{"compound": "SnPbW2S8 (tin lead tungsten sulfide)", "space_group": "P1, no. 1", "method": "HSE06", "remark": "doubtful: it includes the strain energy of another functional's geometry", "energy relative to the composition-weighted average of SnWS4 and PbWS4 in their Cm forms [meV per atom]": 11.01}